When Ca1 Mn1 O6 Tc2 (Pc, No. 7) is calculated with hybrid DFT (HSE06), the net spin moment is 0.0 μB per atom.